* (0001)-oriented β-Si₃N₄ covered by OH and NH species at respective areal densities of 6.0 and 6.0 per nm², etch step (*N)2Si(OH)2 + H2O(g) + H2O(g) → (*N)Si(OH)3 + *NH + H2O(g) (H2O breaking the Si-N back bond, with a second H2O as the proton's relay; once the site has reacted with 1 H2O; the site also has a dative bond to *NH2), 1.50 nm² supercell: rev-vdW-DF2//r2SCAN+rVV10 (remark: r2SCAN+rVV10 missed its lab check on barriers; a better way to the gas may need less; a higher saddle may lie on the way; includes the relief of any strain from the step before; the saddle covers only part of the step; the surface is metastable, as it has a lower form) overall energy barrier (largest increase from any state to a subsequent one, including desorption) 1.41 eV
* amorphous InGaZnO4 of low density (5.53 g/cm³), O atom (bonded to 2 In and 1 Zn; 3.61 Å from the defect) at an O vacancy with one H 2.6 Å away (charge -1; as H on metal; the missing O was bonded to 2 In and 1 Zn; the metals nearest to the vacant site are In at 1.5 Å, In at 1.9 Å, Zn at 3.3 Å, Zn at 3.4 Å and Zn at 3.5 Å): r²SCAN (remark: not checked against measurements; a learned potential made the glass; the structure isn't a minimum in HSE06; metals trap two of the electrons, and in HSE06 such forms are almost never as stable as charge +1; without the cell's charged background, about 0.2 eV higher per unit of positive charge; with the core hole its sign may differ) O 1s binding energy shift in the initial-state approximation, relative to the O mean in the pristine film -0.29 eV, initial-state O 1s core-level shift (CLS) from the same atom's binding energy in the pristine structure 0.33 eV
* reaction Si₂H₆* → SiH₃SiH₂* + H* on Si-terminated IrSi(011) (axes b < a < c) precovered with 7.6 Si per nm², 1.57 nm² surface supercell: optB88-vdW//rev-vdW-DF2 (remark: the same calculation in rev-vdW-DF2 missed its lab check on clean surfaces' barriers; it binds differently on the clean surface) transition-state energy relative to that on the clean surface, both referenced to the gas phase -0.14 eV
* Ag diffusing along the Σ11 (113)[1-10] STGB of fcc Rh: GGA-PBEsol (remark: the same calculation in r2SCAN missed its lab check) migration energy of the Ag–vacancy pair on Rh sites along [1-10] 1.31 eV, migration energy of the Ag–vacancy pair on Rh sites along [33-2] 2.19 eV
* pyridine/clean GaSb(110), molecular adsorption, coverage 0.63 nm⁻²: r2SCAN+rVV10 E_def(surface) 0.18 eV, deformation energy of the adsorbate 0.03 eV, adsorbate-surface interaction energy E_int at the adsorbed geometry -1.53 eV, change in nonlocal dispersion energy on adsorption -0.32 eV
* amorphous In-Zn oxide (In:Zn = 1:5), Zn atom (bonded to 4 O; 3.28 Å from the defect) at an O vacancy holding two H (charge +2; as one H on metal and a hydroxyl; the missing O was bonded to 2 In and 2 Zn; nearest metals Zn at 1.9 Å, Zn at 1.9 Å, In at 2.6 Å, In at 2.9 Å and Zn at 3.3 Å): r²SCAN (remark: such values missed their lab check; a learned potential made the glass) ⁶⁷Zn quadrupolar coupling constant C_Q 14.7 MHz, electric-field-gradient (EFG) asymmetry η 0.38
* orthorhombic HfO₂ (hafnium dioxide) [No. 29], Sr replacing Hf, charge -1, spin 1/2, about C1 symmetry, nucleus: O with 1 O at 2.07 Å, 2 Hf at 2.08 Å and 1 Sr at 2.33 Å, with the most spin: r2SCAN on HSE06 geometries (remark: this charge is never the stable one; the electron may be partly the host's own; in a test radical the isotropic part was over 25% off the all-electron value) a_iso(¹⁷O) -84.4 MHz, anisotropic ¹⁷O hyperfine coupling constant b (A∥ = a + 2b) -91.4 MHz
* trigonal intermetallic Cu₂Al₃ [No. 164], isolated [2-1-10] nanowire with a diameter of 0.74 nm, made, 12 atoms per unit cell, composition Al₇Cu₅: r²SCAN (remark: not checked against measurements; partly reconstructed from the ideal cut) per-atom excess energy E_exc vs. bulk (0 K, extra atoms vs. Cu metal) 0.760 eV atom⁻¹, surface energy per nominal area at 0 K (excess atoms referenced to Cu metal) 1.54 J/m^2